triclinic Ba<sub>3</sub>Al<sub>2</sub>O<sub>6</sub> (P-1)
functional: r2SCAN meta-GGA
density: 4.70 g/cm3
cohesive energy E<sub>c</sub>: 5.85 eV/atom

monoclinic PSI<sub>3</sub> (P2<sub>1</sub>/m)
functional: r2SCAN+D4
density: 3.60 g/cm3

CsRbNa4O3 (I4mm)
functional: r2SCAN meta-GGA
density: 3.76 g/cm3
formation energy with respect to competing phases: 15 meV atom⁻¹
cohesive energy E<sub>c</sub>: 2.84 eV/atom

tetragonal V<sub>5</sub>Ge<sub>3</sub> (I4/mcm), no spin
functional: r2SCAN meta-GGA
density: 7.21 g/cm3
cohesive energy E<sub>c</sub>: 4.79 eV/atom
DOS at the Fermi level: 0.532 per eV per atom

hexagonal Cs<sub>6</sub>AgSbTe (P-6)
functional: r2SCAN+rVV10
density: 4.08 g/cm3
formation energy with respect to competing phases: 50 meV atom⁻¹
cohesive energy E<sub>c</sub>: 2.09 eV/atom

tetragonal Mg<sub>2</sub>Ni<sub>4</sub>PtO<sub>8</sub> (I4/mmm)
functional: r2SCAN+U
density: 6.73 g/cm3
formation energy with respect to competing phases: 12 meV atom⁻¹

shandite-type Pd<sub>3</sub>Pb<sub>2</sub>Se<sub>2</sub>
functional: r2SCAN meta-GGA
density: 9.72 g/cm3
formation energy with respect to competing phases: 5 meV atom⁻¹
DOS at the Fermi level: 0.37 per eV per atom
measured: Pd3Pb2Se2 (phase not stated): density = 10.1 g/cm³ (calculated from X-ray cell)

cubic TlCdF<sub>3</sub> (Pm-3m)
functional: r2SCAN+rVV10
density: 7.37 g/cm3
formation energy with respect to competing phases: 10 meV atom⁻¹
cohesive energy E<sub>c</sub>: 3.54 eV/atom
measured: density = 7.309 g/cm³ (perovskite (cubic), 298 K, X-ray)

Cs2AgSbF6 (Fm-3m)
functional: r2SCAN meta-GGA
density: 5.09 g/cm3
formation energy with respect to competing phases: 118 meV atom⁻¹
cohesive energy E<sub>c</sub>: 3.63 eV/atom

Rb3NaO2 (Ibam)
functional: DFT (PBE)
density: 3.72 g/cm3
cohesive energy E<sub>c</sub>: 2.55 eV/atom

orthorhombic Fe<sub>3</sub>CoB<sub>2</sub> (Cmcm)
functional: r2SCAN meta-GGA
density: 7.65 g/cm3
cohesive energy E<sub>c</sub>: 5.42 eV/atom
DOS at the Fermi level: 0.342 per eV per atom

orthorhombic Ba<sub>4</sub>NI<sub>4</sub>F (I222)
functional: r2SCAN+rVV10
density: 5.01 g/cm3
formation energy with respect to competing phases: -6 meV atom⁻¹
cohesive energy E<sub>c</sub>: 4.21 eV/atom

monoclinic CsHgSbTe<sub>3</sub> (Cc)
functional: r2SCAN+rVV10
density: 6.34 g/cm3
formation energy with respect to competing phases: -15 meV atom⁻¹
cohesive energy E<sub>c</sub>: 2.48 eV/atom

tetragonal KCrIrAs<sub>2</sub> (I-4m2)
functional: r2SCAN meta-GGA
density: 6.61 g/cm3
cohesive energy E<sub>c</sub>: 3.94 eV/atom
DOS at the Fermi level: 0.401 per eV per atom

CoNi2B3 (Cmcm)
functional: r2SCAN meta-GGA
density: 7.40 g/cm3
formation energy with respect to competing phases: 3 meV atom⁻¹
cohesive energy E<sub>c</sub>: 5.69 eV/atom
DOS at the Fermi level: 0.33 per eV per atom

CaMg2AlN3 (P63mc)
functional: r2SCAN meta-GGA
density: 3.02 g/cm3
cohesive energy E<sub>c</sub>: 4.46 eV/atom